First-principles data

1. YScCu(110) (I4mm), 11.7 Å thick film: DFT (r2SCAN) N(E) within ~0.2 eV of EF 1.262 states/eV per atom